Simulation summary

According to rev-vdW-DF2//r²SCAN+rVV10, the reaction Ru(EtCp)2 → C14H17Ru* + H* (by C-H scission; Ru(EtCp)2 = bis(ethylcyclopentadienyl)ruthenium) at a full inhibitor layer of (dimethylamino)trimethylsilane (bound by SiMe3(NMe2) → SiC5H14N* + ½ H2; 2.0 per nm²), less one molecule per cell, on bare Cu(100) surface (surface cell area 1.01 nm²) (remark: not checked against measurements; crowded by its periodic images) has an ETS − EIS, with the adsorbed state as initial state (IS) of 1.25 eV.